Calculated properties

Formula	Symmetry	System	Method	Remark	Result
zincite (zinc oxide)	-	oxygen divacancy (V_O–V_O), total magnetic moment 1 μB for q = +3 and 0 μB for q = +2	DD-r2SCAN + one-dimensional multiphonon theory with HSE06 coupling	one charge is never the lowest (negative U); the pair isn't bound at some charges; the repulsion is overstated; depends on where the coupling is taken; such values missed their lab check badly, and real capture can be far faster	hole capture cross-section σp at 300 K via direct multiphonon emission, defect charge q = +2 before capture 1.4e-21 cm²
IGZO (InGaZnO4)	#10	Ir substituting for Ga (Ir_Ga), ordered-cation model, N↑ − N↓ equivalent to 0 μB at q = +2 and 1 μB at q = +1	DD-r2SCAN + one-dimensional multiphonon theory with HSE06 coupling	a lower electronic state was found; other routes probably dominate; depends on where the coupling is taken; such values missed their lab check badly, and real capture can be far faster	direct NMP electron capture cross section, 300 K, charge state +2 3.5e-18 cm²
monoclinic HfO2	P21/c	Re on Hf's site, net spin 1 μB at charge +2 and 2 μB at charge +1	r2SCAN + one-dimensional multiphonon theory with HSE06 coupling	the host also self-traps holes; such values missed their lab check badly, and real capture can be far faster	hole capture cross-section σp at 300 K via direct multiphonon emission, defect charge q = +1 before capture 4.5e-19 cm²
α-Al2O3	R-3c	Hf on Al's site, net spin 1 μB at charge 0 and 0 μB at charge -1	r2SCAN + one-dimensional multiphonon theory with HSE06 coupling	one vibration describes it poorly; such values missed their lab check badly, and real capture can be far faster	direct NMP electron capture cross section, 300 K, charge state 0 1.5e-22 cm²
monoclinic zirconia	#14	Ge substituting for Zr (Ge_Zr), total magnetic moment 1 μB for q = -1 and 0 μB for q = -2	DD-r2SCAN + one-dimensional multiphonon theory with HSE06 coupling	one charge is never the lowest (negative U); such values missed their lab check badly, and real capture can be far faster	direct NMP electron capture cross section, 300 K, charge state -1 5.6e-18 cm²
monoclinic gallium oxide	-	C at an interstitial site (C_i), total magnetization (μB): 1 for q = +1, 0 for q = 0, metastable minimum for q = +1	HISS + one-dimensional multiphonon theory with HSE06 coupling	one charge is never the lowest (negative U); the host also self-traps holes; such values missed their lab check badly, and real capture can be far faster	hole capture cross-section σp at 300 K via direct multiphonon emission, defect charge q = 0 before capture 5.2e-24 cm²
α-quartz silica	-	N at an interstitial site (N_i), total magnetic moment 0 μB for q = +1 and 1 μB for q = 0	r2SCAN + one-dimensional multiphonon theory with HSE06 coupling	depends on where the coupling is taken; such values missed their lab check badly, and real capture can be far faster	hole capture cross-section σp at 300 K via direct multiphonon emission, defect charge q = 0 before capture 1.7e-15 cm²
zinc-blende GaAs	F-43m	As on Ga's site, net spin 0 μB at charge +2 and 1 μB at charge +1	HSE06 + one-dimensional multiphonon theory	from an extrapolated curve; other routes probably dominate; such values missed their lab check badly, and real capture can be far faster	direct NMP electron capture cross section, 300 K, charge state +2 6.6e-22 cm²; direct NMP electron capture cross section, 150 K, charge state +2 1.2e-24 cm²; direct NMP electron capture cross section, 450 K, charge state +2 4e-20 cm²; nonradiative electron capture coefficient at 300 K, direct multiphonon emission, for a center initially in charge state +2 3.2e-14 cm³/s; Ea of the electron capture cross section around 300 K, defect initially in charge state +2 0.26 eV